Simulation summary

* Pt(111)/w-Al0.67Sc0.33N(0001)/Pt(111) capacitor in short circuit, 8 cation planes thick, ordered alloy with zigzag chains of the rarer cation, fcc Pt strained to fit the film, single domain, with 1/3 O added for each outermost cation at its top interface: spin-polarized r2SCAN+rVV10 on geometries relaxed without spin (remark: not checked against measurements; an interface reacted) energy difference between the polarities (polarized up minus down) -0.07 J/m²
* shorted metal-ferroelectric-metal structure of Pca2_1 HfO2(111) with Ru(0001) as top and bottom electrodes, 6 cation planes thick, hcp Ru strained to fit the film, abrupt single-domain model, polarization counted from cubic fluorite, with 1/2 O added for each outermost cation at its top interface: PBEsol with a finer k-mesh on r2SCAN+rVV10 geometries (remark: not checked against measurements) energy difference between the polarities (polarized up minus down) -0.49 J/m²
* Mo(110)/w-Al0.67Sc0.33N(0001)/Mo(110) capacitor in short circuit, 8 cation planes thick, ordered alloy with zigzag chains of the rarer cation, bcc Mo strained to fit the film, abrupt single-domain model, with 1/3 N removed for each outermost cation at its top interface: PBEsol with a finer k-mesh on r2SCAN+rVV10 geometries (remark: not checked against measurements) energy difference between the polarities (polarized up minus down) 0.40 J/m²
* polar Pca2_1 ZrO2(001) slab between the Ti faces of two TiN(111) electrodes shorted together, 8 cation planes thick, rock-salt TiN strained to fit the film, abrupt single-domain model, polarization counted from cubic fluorite, with 1/2 H added for each outermost cation at its top interface: PBEsol on r2SCAN+rVV10 geometries (remark: not checked against measurements) energy difference between the polarities (polarized up minus down) -0.14 J/m²
* a shorted capacitor of polar (Pca21) Hf0.5Zr0.5O2 (111) between Pt(111) electrodes, 6 cation planes thick, ordered alloy, fcc Pt strained to fit the film, abrupt single-domain model, polarization counted from cubic fluorite, with Nb in place of all the outermost cations and 1/2 O added for each outermost cation at its top interface: r2SCAN+rVV10 (remark: not checked against measurements; an electrode reconstructed) energy difference between the polarities (polarized up minus down) 0.03 J/m², voltage on the top electrode that makes both polarities equally stable (to first order) -0.04 V
* a shorted capacitor of polar (Pca21) Hf0.5Zr0.5O2 (001) between Si-ended CoSi2(001) electrodes, 8 cation planes thick, ordered alloy, fluorite-type CoSi2 strained to fit the film, abrupt single-domain model, polarization counted from cubic fluorite, with 1/2 O removed for each outermost cation at its top interface: PBEsol with a finer k-mesh on r2SCAN+rVV10 geometries (remark: not checked against measurements; the electrode is strained by up to 5.1%) energy difference between the polarities (polarized up minus down) 0.16 J/m²
* shorted metal-ferroelectric-metal structure of Pca2_1 Hf0.5Zr0.5O2(001) with Mo(110) as top and bottom electrodes, 8 cation planes thick, ordered alloy, bcc Mo strained to fit the film, abrupt single-domain model, polarization relative to cubic fluorite, Ti replacing the metal in the top electrode's first plane: RPBE on r2SCAN+rVV10 geometries (remark: not checked against measurements) energy difference between the polarities (polarized up minus down) 0.69 J/m²
* polar Pca2_1 Hf0.5Zr0.5O2(001) slab between the N faces of two TiN(111) electrodes shorted together, 8 cation planes thick, ordered alloy, rock-salt TiN strained to fit the film, abrupt single-domain model, polarization counted from cubic fluorite, with 1 O added for each outermost cation at its top interface: r2SCAN+rVV10 (remark: not checked against measurements; an electrode reconstructed) energy difference between the polarities (polarized up minus down) -0.13 J/m², voltage on the top electrode that makes both polarities equally stable (to first order) 0.12 V
* wurtzite AlN(0001) sandwiched between short-circuited Ru(0001) electrodes, 8 cation planes thick, hcp Ru strained to fit the film, abrupt single-domain model, with 1/3 H added for each outermost cation at its top interface: RPBE on r2SCAN+rVV10 geometries (remark: not checked against measurements) energy difference between the polarities (polarized up minus down) -0.40 J/m²
* polar Pca2_1 Hf0.5Zr0.5O2(001) slab between the O faces of two RuO2(100) electrodes shorted together, 8 cation planes thick, ordered alloy, rutile RuO2 strained to fit the film, abrupt single-domain model, polarization counted from cubic fluorite, with 1/2 N added for each outermost cation at its top interface: PBEsol with a finer k-mesh on r2SCAN+rVV10 geometries (remark: not checked against measurements; an energy is sensitive to spin) energy difference between the polarities (polarized up minus down) -0.55 J/m²
* a shorted capacitor of tetragonal (P4mm) PbTiO3 (001) between Al(001) electrodes, 16 cation planes thick, ending in TiO2 below and PbO above, fcc Al strained to fit the film, abrupt single-domain model: PBEsol with a finer k-mesh on r2SCAN+rVV10 geometries (remark: not checked against measurements; an electrode reconstructed) energy difference between the polarities (polarized up minus down) -0.37 J/m²